First-principles data

Task: estimate the rVV10 result for C16H10ZnN4O2 in P-1 (at 2 GPa).
Answer: calculated band gap 2.23 eV